Calculated properties

Crystal & Symmetry & Method & Remark & Maximum zone-center phonon frequency (no LO-TO splitting) [cm^-1] \\
\hline
Hf₃Ti₂TaN₆ & C2/m, #12 & PET-MAD-S 1.6 (machine-learned potential) & without LO-TO splitting & 562 \\
Y₃CoAl₃Sn₂ & P6̄2m, #189 & MACE-MPA-0 (machine-learned potential) & without LO-TO splitting & 318 \\
TaVSi & Pnma, #62 & PET-OMat-S (machine-learned potential) & without LO-TO splitting & 457 \\
Y2IrNi & Amm2 & GGA-PBEsol & without LO-TO splitting & 184 \\
RhNi3 & Pm-3m & PET-OMat-S (machine-learned potential) & without LO-TO splitting & 254 \\
Ti₃MoC₄ & C2/m, #12 & GGA-PBEsol & without LO-TO splitting & 732 \\
CsNa₂F₃ & Immm, #71 & GGA-PBEsol & without LO-TO splitting & 294 \\
Hf₄TaN₄ & I4/m, #87 & GGA-PBEsol & without LO-TO splitting & 587 \\
In₂SnTeO₈ & Cmmm, #65 & MACE-MPA-0 (machine-learned potential) & without LO-TO splitting & 697 \\
Sc₆Ru₅Co & Immm, #71 & GGA-PBEsol & without LO-TO splitting & 291 \\
Sr₂Sc₂Bi₂S & I4/mmm, #139 & PET-MAD-S 1.6 (machine-learned potential) & without LO-TO splitting & 446 \\
CuAsO₄ & I4₁md, #109 & SevenNet-l3i5+D3(BJ) (machine-learned potential) & without LO-TO splitting & 734 \\